Computed values

[Boltzmann equation in PET-MAD, on a structure that the potential relaxed and DFT didn't] BeAl2GeN4 [Pmn21], temperature: 300: mean lattice thermal conductivity at 300 K by the Boltzmann equation in a learned potential = 71.27 W/(m K), lattice thermal conductivity in its best direction at 300 K by the Boltzmann equation in a learned potential = 75.74 W/(m K), lattice thermal conductivity in its worst direction at 300 K by the Boltzmann equation in a learned potential = 64.44 W/(m K), ratio of the best direction's lattice thermal conductivity to the worst's at 300 K by the Boltzmann equation in a learned potential = 1.18, mean lattice thermal conductivity with one isotope of each element at 300 K by the Boltzmann equation in a learned potential = 77.61 W/(m K), mean width of the phonons, as a share of their frequency, at 300 K by the Boltzmann equation in a learned potential = 0.31 %
[Boltzmann equation in PET-MAD, on a structure that the potential relaxed and DFT didn't] rubidium sodium calcium iodide (RbNaCaI4) [Pnma], temperature: 300: mean lattice thermal conductivity at 300 K by the Boltzmann equation in a learned potential = 0.39 W/(m K), lattice thermal conductivity in its best direction at 300 K by the Boltzmann equation in a learned potential = 0.66 W/(m K), lattice thermal conductivity in its worst direction at 300 K by the Boltzmann equation in a learned potential = 0.25 W/(m K), ratio of the best direction's lattice thermal conductivity to the worst's at 300 K by the Boltzmann equation in a learned potential = 2.66, mean lattice thermal conductivity with one isotope of each element at 300 K by the Boltzmann equation in a learned potential = 0.39 W/(m K), mean width of the phonons, as a share of their frequency, at 300 K by the Boltzmann equation in a learned potential = 5.70 %
[Boltzmann equation in PET-MAD, on a structure that the potential relaxed and DFT didn't] HfZrNi2InBi [F-43m], temperature: 300: mean lattice thermal conductivity at 300 K by the Boltzmann equation in a learned potential = 6.53 W/(m K), lattice thermal conductivity in its best direction at 300 K by the Boltzmann equation in a learned potential = 6.53 W/(m K), lattice thermal conductivity in its worst direction at 300 K by the Boltzmann equation in a learned potential = 6.53 W/(m K), ratio of the best direction's lattice thermal conductivity to the worst's at 300 K by the Boltzmann equation in a learned potential = 1.00, mean lattice thermal conductivity with one isotope of each element at 300 K by the Boltzmann equation in a learned potential = 6.56 W/(m K), mean width of the phonons, as a share of their frequency, at 300 K by the Boltzmann equation in a learned potential = 0.85 %
[Boltzmann equation in PET-MAD, on a structure that the potential relaxed and DFT didn't] Be2B2O5 [Ima2], temperature: 300: mean lattice thermal conductivity at 300 K by the Boltzmann equation in a learned potential = 23.06 W/(m K), lattice thermal conductivity in its best direction at 300 K by the Boltzmann equation in a learned potential = 33.87 W/(m K), lattice thermal conductivity in its worst direction at 300 K by the Boltzmann equation in a learned potential = 11.81 W/(m K), ratio of the best direction's lattice thermal conductivity to the worst's at 300 K by the Boltzmann equation in a learned potential = 2.87, mean lattice thermal conductivity with one isotope of each element at 300 K by the Boltzmann equation in a learned potential = 23.41 W/(m K), mean width of the phonons, as a share of their frequency, at 300 K by the Boltzmann equation in a learned potential = 0.98 %
[Boltzmann equation in PET-MAD, on a structure that the potential relaxed and DFT didn't] calcium lanthanum indium telluride (Ca2LaInTe4) [I4/mmm], temperature: 300: mean lattice thermal conductivity at 300 K by the Boltzmann equation in a learned potential = 2.91 W/(m K), lattice thermal conductivity in its best direction at 300 K by the Boltzmann equation in a learned potential = 3.20 W/(m K), lattice thermal conductivity in its worst direction at 300 K by the Boltzmann equation in a learned potential = 2.32 W/(m K), ratio of the best direction's lattice thermal conductivity to the worst's at 300 K by the Boltzmann equation in a learned potential = 1.38, mean lattice thermal conductivity with one isotope of each element at 300 K by the Boltzmann equation in a learned potential = 2.93 W/(m K), mean width of the phonons, as a share of their frequency, at 300 K by the Boltzmann equation in a learned potential = 2.68 %
[Boltzmann equation in PET-MAD, on a structure that the potential relaxed and DFT didn't] Tl2Ga2Si3O10 [Fdd2], temperature: 300: mean lattice thermal conductivity at 300 K by the Boltzmann equation in a learned potential = 0.66 W/(m K), lattice thermal conductivity in its best direction at 300 K by the Boltzmann equation in a learned potential = 0.84 W/(m K), lattice thermal conductivity in its worst direction at 300 K by the Boltzmann equation in a learned potential = 0.44 W/(m K), ratio of the best direction's lattice thermal conductivity to the worst's at 300 K by the Boltzmann equation in a learned potential = 1.88, mean lattice thermal conductivity with one isotope of each element at 300 K by the Boltzmann equation in a learned potential = 0.66 W/(m K), mean width of the phonons, as a share of their frequency, at 300 K by the Boltzmann equation in a learned potential = 6.87 %
[Boltzmann equation in PET-MAD, on a structure that the potential relaxed and DFT didn't] Sr3Pb3Cu3Sn3SbS16 [R3c], temperature: 300: mean lattice thermal conductivity at 300 K by the Boltzmann equation in a learned potential = 0.48 W/(m K), lattice thermal conductivity in its best direction at 300 K by the Boltzmann equation in a learned potential = 0.49 W/(m K), lattice thermal conductivity in its worst direction at 300 K by the Boltzmann equation in a learned potential = 0.48 W/(m K), ratio of the best direction's lattice thermal conductivity to the worst's at 300 K by the Boltzmann equation in a learned potential = 1.02, mean lattice thermal conductivity with one isotope of each element at 300 K by the Boltzmann equation in a learned potential = 0.48 W/(m K), mean width of the phonons, as a share of their frequency, at 300 K by the Boltzmann equation in a learned potential = 6.24 %
[Boltzmann equation in PET-MAD, on a structure that the potential relaxed and DFT didn't] BiRh2SbSe2 [P21], temperature: 300: mean lattice thermal conductivity at 300 K by the Boltzmann equation in a learned potential = 9.50 W/(m K), lattice thermal conductivity in its best direction at 300 K by the Boltzmann equation in a learned potential = 9.90 W/(m K), lattice thermal conductivity in its worst direction at 300 K by the Boltzmann equation in a learned potential = 8.94 W/(m K), ratio of the best direction's lattice thermal conductivity to the worst's at 300 K by the Boltzmann equation in a learned potential = 1.11, mean lattice thermal conductivity with one isotope of each element at 300 K by the Boltzmann equation in a learned potential = 9.71 W/(m K), mean width of the phonons, as a share of their frequency, at 300 K by the Boltzmann equation in a learned potential = 0.34 %
[Boltzmann equation in PET-MAD, on a structure that the potential relaxed and DFT didn't] magnesium ditelluride [Pbca], temperature: 300: mean lattice thermal conductivity at 300 K by the Boltzmann equation in a learned potential = 2.95 W/(m K), lattice thermal conductivity in its best direction at 300 K by the Boltzmann equation in a learned potential = 3.11 W/(m K), lattice thermal conductivity in its worst direction at 300 K by the Boltzmann equation in a learned potential = 2.74 W/(m K), ratio of the best direction's lattice thermal conductivity to the worst's at 300 K by the Boltzmann equation in a learned potential = 1.13, mean lattice thermal conductivity with one isotope of each element at 300 K by the Boltzmann equation in a learned potential = 3.12 W/(m K), mean width of the phonons, as a share of their frequency, at 300 K by the Boltzmann equation in a learned potential = 1.50 %
[Boltzmann equation in PET-OMat, on a structure that the potential relaxed and DFT didn't] vanadium fluoride (V15F32) [P-1], temperature: 300 (remark: without scattering by electrons or spins): mean lattice thermal conductivity at 300 K by the Boltzmann equation in a learned potential = 5.52 W/(m K), lattice thermal conductivity in its best direction at 300 K by the Boltzmann equation in a learned potential = 5.83 W/(m K), lattice thermal conductivity in its worst direction at 300 K by the Boltzmann equation in a learned potential = 5.19 W/(m K), ratio of the best direction's lattice thermal conductivity to the worst's at 300 K by the Boltzmann equation in a learned potential = 1.12, mean lattice thermal conductivity with one isotope of each element at 300 K by the Boltzmann equation in a learned potential = 5.52 W/(m K), lattice thermal conductivity along a at 300 K by the Boltzmann equation in a learned potential = 5.78 W/(m K)
[Boltzmann equation in PET-MAD, on a structure that the potential relaxed and DFT didn't] platinum zirconium oxide (Pt2ZrO6) [P-31m], temperature: 300, grain: 50: mean lattice thermal conductivity at 300 K by the Boltzmann equation in a learned potential = 24.99 W/(m K), lattice thermal conductivity in its best direction at 300 K by the Boltzmann equation in a learned potential = 28.78 W/(m K), lattice thermal conductivity in its worst direction at 300 K by the Boltzmann equation in a learned potential = 17.40 W/(m K), ratio of the best direction's lattice thermal conductivity to the worst's at 300 K by the Boltzmann equation in a learned potential = 1.65, mean lattice thermal conductivity with one isotope of each element at 300 K by the Boltzmann equation in a learned potential = 25.42 W/(m K), mean width of the phonons, as a share of their frequency, at 300 K by the Boltzmann equation in a learned potential = 0.60 %
[Boltzmann equation in PET-MAD, on a structure that the potential relaxed and DFT didn't] LiAl2GeAs [P3m1], temperature: 300: mean lattice thermal conductivity at 300 K by the Boltzmann equation in a learned potential = 2.56 W/(m K), lattice thermal conductivity in its best direction at 300 K by the Boltzmann equation in a learned potential = 3.37 W/(m K), lattice thermal conductivity in its worst direction at 300 K by the Boltzmann equation in a learned potential = 0.95 W/(m K), ratio of the best direction's lattice thermal conductivity to the worst's at 300 K by the Boltzmann equation in a learned potential = 3.54, mean lattice thermal conductivity with one isotope of each element at 300 K by the Boltzmann equation in a learned potential = 2.58 W/(m K), mean width of the phonons, as a share of their frequency, at 300 K by the Boltzmann equation in a learned potential = 5.90 %
[Boltzmann equation in PET-MAD, on a structure that the potential relaxed and DFT didn't] palladium tin sulfide (PdSnS) [Pca21], temperature: 300: mean lattice thermal conductivity at 300 K by the Boltzmann equation in a learned potential = 10.60 W/(m K), lattice thermal conductivity in its best direction at 300 K by the Boltzmann equation in a learned potential = 11.69 W/(m K), lattice thermal conductivity in its worst direction at 300 K by the Boltzmann equation in a learned potential = 9.19 W/(m K), ratio of the best direction's lattice thermal conductivity to the worst's at 300 K by the Boltzmann equation in a learned potential = 1.27, mean lattice thermal conductivity with one isotope of each element at 300 K by the Boltzmann equation in a learned potential = 10.98 W/(m K), mean width of the phonons, as a share of their frequency, at 300 K by the Boltzmann equation in a learned potential = 0.60 %
[Boltzmann equation in PET-MAD, on a structure that the potential relaxed and DFT didn't] copper titanium selenide (Cu4TiSe4) [R3m], temperature: 300: mean lattice thermal conductivity at 300 K by the Boltzmann equation in a learned potential = 1.49 W/(m K), lattice thermal conductivity in its best direction at 300 K by the Boltzmann equation in a learned potential = 1.64 W/(m K), lattice thermal conductivity in its worst direction at 300 K by the Boltzmann equation in a learned potential = 1.19 W/(m K), ratio of the best direction's lattice thermal conductivity to the worst's at 300 K by the Boltzmann equation in a learned potential = 1.37, mean lattice thermal conductivity with one isotope of each element at 300 K by the Boltzmann equation in a learned potential = 1.51 W/(m K), mean width of the phonons, as a share of their frequency, at 300 K by the Boltzmann equation in a learned potential = 4.91 %
[Boltzmann equation in PET-MAD, on a structure that the potential relaxed and DFT didn't] beryllium sulfate [I-4], temperature: 300: mean lattice thermal conductivity at 300 K by the Boltzmann equation in a learned potential = 15.95 W/(m K), lattice thermal conductivity in its best direction at 300 K by the Boltzmann equation in a learned potential = 16.90 W/(m K), lattice thermal conductivity in its worst direction at 300 K by the Boltzmann equation in a learned potential = 14.05 W/(m K), ratio of the best direction's lattice thermal conductivity to the worst's at 300 K by the Boltzmann equation in a learned potential = 1.20, mean lattice thermal conductivity with one isotope of each element at 300 K by the Boltzmann equation in a learned potential = 15.98 W/(m K), mean width of the phonons, as a share of their frequency, at 300 K by the Boltzmann equation in a learned potential = 1.26 %
[Boltzmann equation in PET-MAD, on a structure that the potential relaxed and DFT didn't] nickel diarsenide [Pa-3], temperature: 300: mean lattice thermal conductivity at 300 K by the Boltzmann equation in a learned potential = 27.70 W/(m K), lattice thermal conductivity in its best direction at 300 K by the Boltzmann equation in a learned potential = 27.70 W/(m K), lattice thermal conductivity in its worst direction at 300 K by the Boltzmann equation in a learned potential = 27.70 W/(m K), ratio of the best direction's lattice thermal conductivity to the worst's at 300 K by the Boltzmann equation in a learned potential = 1.00, mean lattice thermal conductivity with one isotope of each element at 300 K by the Boltzmann equation in a learned potential = 27.92 W/(m K), mean width of the phonons, as a share of their frequency, at 300 K by the Boltzmann equation in a learned potential = 0.34 %
[Boltzmann equation in PET-MAD, on a structure that the potential relaxed and DFT didn't] Ba3AlN3 [P63/m], temperature: 300: mean lattice thermal conductivity at 300 K by the Boltzmann equation in a learned potential = 2.03 W/(m K), lattice thermal conductivity in its best direction at 300 K by the Boltzmann equation in a learned potential = 2.91 W/(m K), lattice thermal conductivity in its worst direction at 300 K by the Boltzmann equation in a learned potential = 1.60 W/(m K), ratio of the best direction's lattice thermal conductivity to the worst's at 300 K by the Boltzmann equation in a learned potential = 1.82, mean lattice thermal conductivity with one isotope of each element at 300 K by the Boltzmann equation in a learned potential = 2.04 W/(m K), mean width of the phonons, as a share of their frequency, at 300 K by the Boltzmann equation in a learned potential = 3.89 %
[Boltzmann equation in PET-OMat, on a structure that the potential relaxed and DFT didn't] magnesium nickel oxide (Mg2NiO3) [P-3m1], temperature: 300 (remark: without scattering by spins): mean lattice thermal conductivity at 300 K by the Boltzmann equation in a learned potential = 19.39 W/(m K), lattice thermal conductivity in its best direction at 300 K by the Boltzmann equation in a learned potential = 21.76 W/(m K), lattice thermal conductivity in its worst direction at 300 K by the Boltzmann equation in a learned potential = 14.64 W/(m K), ratio of the best direction's lattice thermal conductivity to the worst's at 300 K by the Boltzmann equation in a learned potential = 1.49, mean lattice thermal conductivity with one isotope of each element at 300 K by the Boltzmann equation in a learned potential = 20.50 W/(m K), lattice thermal conductivity along a at 300 K by the Boltzmann equation in a learned potential = 21.76 W/(m K)
[Boltzmann equation in PET-MAD, on a structure that the potential relaxed and DFT didn't] Pt2ZrO4 [I41/a], temperature: 300, grain: 50: mean lattice thermal conductivity at 300 K by the Boltzmann equation in a learned potential = 14.58 W/(m K), lattice thermal conductivity in its best direction at 300 K by the Boltzmann equation in a learned potential = 15.95 W/(m K), lattice thermal conductivity in its worst direction at 300 K by the Boltzmann equation in a learned potential = 11.82 W/(m K), ratio of the best direction's lattice thermal conductivity to the worst's at 300 K by the Boltzmann equation in a learned potential = 1.35, mean lattice thermal conductivity with one isotope of each element at 300 K by the Boltzmann equation in a learned potential = 14.70 W/(m K), mean width of the phonons, as a share of their frequency, at 300 K by the Boltzmann equation in a learned potential = 1.05 %
[Boltzmann equation in PET-MAD, on a structure that the potential relaxed and DFT didn't] ZrSnO4 [P-421m], temperature: 300: mean lattice thermal conductivity at 300 K by the Boltzmann equation in a learned potential = 21.77 W/(m K), lattice thermal conductivity in its best direction at 300 K by the Boltzmann equation in a learned potential = 24.52 W/(m K), lattice thermal conductivity in its worst direction at 300 K by the Boltzmann equation in a learned potential = 20.40 W/(m K), ratio of the best direction's lattice thermal conductivity to the worst's at 300 K by the Boltzmann equation in a learned potential = 1.20, mean lattice thermal conductivity with one isotope of each element at 300 K by the Boltzmann equation in a learned potential = 22.40 W/(m K), mean width of the phonons, as a share of their frequency, at 300 K by the Boltzmann equation in a learned potential = 1.30 %
[Boltzmann equation in PET-MAD, on a structure that the potential relaxed and DFT didn't] zinc tungsten oxide (Zn2W3O8) [P63mc], temperature: 300: mean lattice thermal conductivity at 300 K by the Boltzmann equation in a learned potential = 12.39 W/(m K), lattice thermal conductivity in its best direction at 300 K by the Boltzmann equation in a learned potential = 14.82 W/(m K), lattice thermal conductivity in its worst direction at 300 K by the Boltzmann equation in a learned potential = 7.52 W/(m K), ratio of the best direction's lattice thermal conductivity to the worst's at 300 K by the Boltzmann equation in a learned potential = 1.97, mean lattice thermal conductivity with one isotope of each element at 300 K by the Boltzmann equation in a learned potential = 12.66 W/(m K), mean width of the phonons, as a share of their frequency, at 300 K by the Boltzmann equation in a learned potential = 1.00 %
[Boltzmann equation in PET-MAD, on a structure that the potential relaxed and DFT didn't] indium aluminum nitride (InAl4N5) [I-4], temperature: 300: mean lattice thermal conductivity at 300 K by the Boltzmann equation in a learned potential = 71.23 W/(m K), lattice thermal conductivity in its best direction at 300 K by the Boltzmann equation in a learned potential = 72.88 W/(m K), lattice thermal conductivity in its worst direction at 300 K by the Boltzmann equation in a learned potential = 67.91 W/(m K), ratio of the best direction's lattice thermal conductivity to the worst's at 300 K by the Boltzmann equation in a learned potential = 1.07, mean lattice thermal conductivity with one isotope of each element at 300 K by the Boltzmann equation in a learned potential = 71.43 W/(m K), mean width of the phonons, as a share of their frequency, at 300 K by the Boltzmann equation in a learned potential = 0.30 %
[Boltzmann equation in PET-MAD, on a structure that the potential relaxed and DFT didn't] PdGe2O6 [P42/mnm], temperature: 300: mean lattice thermal conductivity at 300 K by the Boltzmann equation in a learned potential = 31.52 W/(m K), lattice thermal conductivity in its best direction at 300 K by the Boltzmann equation in a learned potential = 37.93 W/(m K), lattice thermal conductivity in its worst direction at 300 K by the Boltzmann equation in a learned potential = 28.32 W/(m K), ratio of the best direction's lattice thermal conductivity to the worst's at 300 K by the Boltzmann equation in a learned potential = 1.34, mean lattice thermal conductivity with one isotope of each element at 300 K by the Boltzmann equation in a learned potential = 33.37 W/(m K), mean width of the phonons, as a share of their frequency, at 300 K by the Boltzmann equation in a learned potential = 0.80 %
[Boltzmann equation in PET-MAD, on a structure that the potential relaxed and DFT didn't] KBa4Mg2Re2H15 [P-3m1], temperature: 300: mean lattice thermal conductivity at 300 K by the Boltzmann equation in a learned potential = 2.42 W/(m K), lattice thermal conductivity in its best direction at 300 K by the Boltzmann equation in a learned potential = 2.71 W/(m K), lattice thermal conductivity in its worst direction at 300 K by the Boltzmann equation in a learned potential = 1.82 W/(m K), ratio of the best direction's lattice thermal conductivity to the worst's at 300 K by the Boltzmann equation in a learned potential = 1.49, mean lattice thermal conductivity with one isotope of each element at 300 K by the Boltzmann equation in a learned potential = 2.48 W/(m K), mean width of the phonons, as a share of their frequency, at 300 K by the Boltzmann equation in a learned potential = 4.55 %